DFT results

compound	space group	system	theory	remark	result
epsilon-gallium selenide	-	Pb-for-Se substitution (Pb_{Se}) (site 2 of 2), 1 out of 16	rVV10	doubtful	substitution energy 2.39 eV
CsTlBr₂	R3̄m	-	r²SCAN	-	calculated widest DOS gap near the Fermi level EF 3.630 eV; calculated HOMO-LUMO energy gap ΔEHL 3.630 eV
PdAgF₄	C2/m	(100) surface plane, 10.7 Å thick	PBEsol	-	density of states within about 0.2 eV of the Fermi energy 0.346 states/eV per atom
Mn₂FeAs	F4̄3m	(110) surface plane, 6.0 Å thick	PBEsol	doubtful	density of states within about 0.2 eV of the Fermi energy 0.945 states/eV per atom; electron spin polarization in an energy window around EF 7.66 %; max. atomic spin moment ms 2.733 Bohr magnetons
ScZr₄Ni₅Sn₅	R3m	-	r²SCAN	-	density of states within about 0.4 eV of the Fermi energy 0.486 states/eV per atom
Co₃Cu₂	R3̄m	(101̄1) surface plane, 8.5 Å thick	r²SCAN	-	surface energy per unit area 2.28 J m⁻²
Ti₅CN₄	I4/mmm	neutral N vacancy defect (Vac_{N}) (site 2 of 2), 50-atom simulation cell, with respect to the elemental phases	HSE06	doubtful: it includes the strain energy of another functional's geometry	formation energy 2.63 eV
Sc2MnRh3	Cmmm	(100) surface, 6.5 Å film	PBEsol	-	magnetization M 0.72 μ_B/atom
Ba₄N₂HBr	R3̄m	-	LDA	-	conduction-band effective mass 0.83 m0
LaNi2SnP	P4/nmm	(100) surface, 4.3 Å film	r²SCAN	-	mean nearest-neighbor separation 2.488 angstrom; geometric slab thickness excluding atomic radii 2.544 angstrom; min. internuclear distance 2.297 angstrom
ScTi2Co3	P4/mmm	(101) surface, 11.3 Å film	vdW-DF2	doubtful	WF 4.11 eV
NaAg3S2	Fd-3m	Cu substituting for Ag, 1 in 12	HSE06	-	unit cell dimension a 12.47 angstrom; mean dopant-site bond length (CN = 2) 2.194 angstrom; volumetric strain based on volume per atom -1.059 %
Mg₃Hg₂ZnTe₆	P3m1	As-for-Te substitution (As_{Te}) (next to 4 Hg), 1 out of 18	MGGAC	doubtful: the moment doesn't fit the electron count, so bands are partly filled on this k-mesh	net spin magnetic moment per cell 0.633 Bohr magnetons; max. atomic spin moment ms 0.080 Bohr magnetons
Sr4MnSnO8	P4/mmm	-	r²SCAN	not the ground state	density of states within about 0.4 eV of the Fermi energy 0.337 states/eV per atom; electron spin polarization in an energy window around EF 18.80 %; max. atomic spin moment ms 2.639 Bohr magnetons
Ca₂Pd₂Ag	Immm	(100) surface plane, 8.9 Å thick	r2SCAN+SOC	-	WF 3.25 eV
K₂TiBr₄I₂	C2/m	(001) surface plane, 18.7 Å thick	PBEsol	-	E_vac − E_CBM 4.70 eV